{"compound": "a-InGaZnO4 at a low density of 5.53 g/cm³", "system": "Zn atom (neighbours O at 1.94, 2.00 and 2.03 Å; nearest metal Zn at 2.74 Å; 2.17 Å from the defect) at an O vacancy holding one H (charge 0; as H on metal; the missing O was bonded to 3 In and 1 Zn; nearest metals In at 1.8 Å, Zn at 2.2 Å, In at 2.5 Å, In at 2.7 Å and In at 2.8 Å)", "method": "r2SCAN", "remark": "a learned potential made the glass; it may ionize in a larger cell; this form is never the stable one in HSE06", "local s spin magnetization inside the PAW sphere [electrons]": 0.055, "atomic p spin population (PAW sphere) [electrons]": 0.053, "d spin density integrated over the atom's PAW sphere [electrons]": 0.013}